Calculated properties

Q: What does RPBE on rescaled r2SCAN geometries give for cleavage fracture on a (100) plane decorated with Zr_Mo substitutional defects in molybdenum in Im3̄m (2.52 Zr per nm² or 1 per 4 primitive cells of the plane, neutral cell, cut between atomic planes 1.58 Å apart) (remark: not checked against measurements; may be of another magnetic state)?
A: The relaxed work of separation (both faces together) is 5.55 J/m².

Q: What does transition-state theory on PBEsol with r2SCAN+rVV10's prefactor give for one adsorbed zinc atom on a dimerized Ge(100)-(2×1) surface whose dimer atoms each carry a single hydrogen atom (remark: the same calculation in r2SCAN+rVV10 missed its lab check on barriers)?
A: The rate per path of hopping in the second easiest direction (25 °C) is 1.8e+08 s⁻¹, the rate per path of hopping in the second easiest direction (100 °C) is 1.4e+09 s⁻¹, the rate per path of hopping in the second easiest direction (250 °C) is 1.4e+10 s⁻¹ and the rate per path of hopping in the second easiest direction (400 °C) is 5.2e+10 s⁻¹.

Q: What does r2SCAN give for an O atom (bonded to 2 In and 1 Ga; to 3 In and 1 Ga without the defect; 2.10 Å from the defect) at an O vacancy (charge +2; the missing O was bonded to 3 In and 1 Ga; nearest metals Ga at 1.8 Å, In at 2.1 Å, In at 2.1 Å, In at 2.6 Å and Ga at 3.8 Å) in amorphous In-Ga oxide (In:Ga = 2:1) (remark: such values missed their lab check; a learned potential made the glass; includes a lasting rearrangement of the glass)?
A: The quadrupole coupling C_Q of ¹⁷O is 5.50 MHz and the field-gradient asymmetry η is 0.75.

Q: What does binary-encounter-Bethe (BEB) theory on G0W0 levels//ωB97X-D3(BJ) give for gaseous AlMe2(iPr) (name: isopropyldimethylaluminium) (remark: not checked against measurements)?
A: The total electron-impact ionization cross section at 10 eV is 0.137 Å², the total electron-impact ionization cross section at 12 eV is 0.760 Å², the total electron-impact ionization cross section at 15 eV is 2.88 Å², the total electron-impact ionization cross section at 20 eV is 7.56 Å², the total electron-impact ionization cross section at 30 eV is 13.9 Å² and the total electron-impact ionization cross section at 50 eV is 18.5 Å².

Task: estimate the PBE0-D3(BJ)//ωB97X-D3(BJ) result for the gas-phase dissociative ionization e⁻ + Ru(NH2)(hfac)(CO)2 → Ru(NH2)(CO)2⁺ + hfac + 2 e⁻ (hfac: hexafluoroacetylacetonato) (remark: not checked against measurements; a ground state's spin is unsure).
Answer: thermochemical threshold energy at 0 K 11.54 eV

Q: What does ωB97M-V/SMD//B3LYP-D4 give for the aqueous cleavage of the Ti-O bond of TiF3-OTi(OH)3 (a cluster model of TiO2) by water (3 further explicit waters, in pure water, hydrolysis) (remark: this method missed its lab check; the change with temperature is unreliable; the metal has fewer neighbors than in many solids, so may react far more easily than its film; the metal may hold too few waters; ωB97M-V's barriers on metals are below measured ones; forms with a further bridge, which can be much lower, were left out)?
A: The Gibbs energy barrier at 80 °C (largest rise from the reactants or any minimum reached first) is 49.4 kJ/mol, the log10 of the Eyring rate per bond in s⁻¹ (80 °C, in pure water) is 5.6, the Gibbs energy barrier at 160 °C (largest rise from the reactants or any minimum reached first) is 50.9 kJ/mol and the log10 of the Eyring rate per bond in s⁻¹ (160 °C, in pure water) is 6.8.

Q: What does TASK on r2SCAN geometries give for 3C-SiC:Se (F-43m, [Se] = 1.5×10²¹ cm⁻³, 3.12% of Si sites) (periodic array of neutral dopants, at the undoped r2SCAN lattice, site symmetry -43m, no spin-orbit coupling) (remark: the same calculation in HSE06 missed its lab check; another form is close in energy, and other methods may prefer it)?
A: The computed change in the band gap on doping (between the host-like band edges) is -0.123 eV.

Task: estimate the r2SCAN result for Ir diffusion by exchange with a vacancy in dipalladium silicide in P6̄2m (on Pd's site, paired with a vacancy of Pd) (remark: not checked against measurements).
Answer: solute-vacancy binding energy (positive if they attract) 0.14 eV

Task: estimate the HISS result for a Fe atom occupying a Si lattice site (FeSi) in 3C-carborundum (net spin 2 μB at charge +2 and 1 μB at charge +1) (remark: the spin is unsure; such values missed their lab check).
Answer: emission width at 0 K (electron capture at charge +2) 0.31 eV

Q: What does r2SCAN give for an O atom (bonded to 1 Ga and 2 Zn; 3.75 Å from the defect) at an O vacancy (charge +2; the missing O was bonded to 1 In and 1 Ga; nearest metals In at 2.3 Å, Zn at 2.9 Å, Ga at 3.1 Å, In at 3.2 Å and In at 3.3 Å) in amorphous InGaZnO4 (cooled at 3 K/ps) (remark: not checked against measurements; a learned potential made the glass; includes a lasting rearrangement of the glass; without the cell's charged background, about 0.2 eV higher per unit of positive charge; with the core hole its sign may differ)?
A: The initial-state O 1s binding-energy shift (relative to its element's mean in the defect-free film) is 0.20 eV and the initial-state O 1s binding-energy shift (relative to the same atom without the defect) is 0.06 eV.

Q: What does r2SCAN+rVV10 give for the W/o-Hf₀.₅Zr₀.₅O₂/W stack in short circuit ((001)-oriented Pca2_1 film, (110)-oriented metal) (8 cation planes thick, ordered alloy, bcc W strained to fit the film, abrupt single-domain model, polarization counted from cubic fluorite, polarized from bottom to top, with one added O atom between cation planes 6 and 7 from the bottom, one per 79 Å², neutral cell, planes counted from the interface that the polarization points away from) (remark: not checked against measurements; the added atom left the layer that it was put in)?
A: The density of states at the Fermi level in cation plane 7 is 0.0073 per eV per cation and the density of states at the Fermi level in cation plane 8 is 0.19 per eV per cation.

Q: What does DD-r2SCAN give for the complex formed by a C atom occupying an O lattice site and Li at an interstitial site (C_O–Liᵢ) in quartz (silicon(IV) oxide) in P3₂21 (net spin 1 μB at charge +2 and 2 μB at charge +1, in a metastable form at charge +2) (remark: one charge is never the lowest (negative U); it has rearranged away from the named sites; the pair isn't bound at some charges; one vibration describes it poorly; such values missed their lab check)?
A: The Huang Rhys factor (charge +2, from the geometry of charge +1) is 56, the effective phonon energy (charge +2, along the +2/+1 configuration coordinate) is 28 meV, the Huang Rhys factor (charge +1, from the geometry of charge +2) is 30, the effective phonon energy (charge +1, along the +2/+1 configuration coordinate) is 31 meV and the emission width at 0 K (electron capture at charge +2) is 0.54 eV.